Calculated properties

formula; system; method; remark; net Si gain per ALD cycle at a substrate temperature of 100 °C [atoms/nm²]; net Ti gain per ALD cycle at a substrate temperature of 100 °C [atoms/nm²]; net Si gain per ALD cycle at a substrate temperature of 200 °C [atoms/nm²]; net Ti gain per ALD cycle at a substrate temperature of 200 °C [atoms/nm²]; net Si gain per ALD cycle at a substrate temperature of 300 °C [atoms/nm²]; net Ti gain per ALD cycle at a substrate temperature of 300 °C [atoms/nm²]
TiSi2 grown by thermal ALD on Si-terminated C49 TiSi2(021) (lattice axes ordered a < c < b) with the pulse sequence TiI4 → SiHCl3 → H2; doses: 10 Pa for 2 s then 100 Pa for 10 s then 100 Pa for 10 s, with 5 s purges; a mean-field microkinetic model on RPBE//rev-vdW-DF2 (worse than guessing on published processes); "this model missed its lab check; some by-products' volatility is assumed; saturation is unsure, as dense layers rebuild the surface; no growth of TiSi2; that may be false, as this functional puts deposition too far uphill"; 0.00; 0.00; 0.00; -0.013; -0.036; -0.018